First-principles data

At the PET-OMat-S+D3(BJ) (machine-learned potential) level, NaLi$_{2}$Sb (space group Fm$\bar{3}$m) shows a mixing enthalpy with respect to Fm$\bar{3}$m Li$_{3}$Sb and Fm$\bar{3}$m Na$_{3}$Sb of -22.93 meV/atom.